| formula | symmetry | theory | average volume per atom [A^3/atom] |
|---|---|---|---|
| BaBiCuTe3 | Cmcm, #63 | r2SCAN+rVV10 | 32 |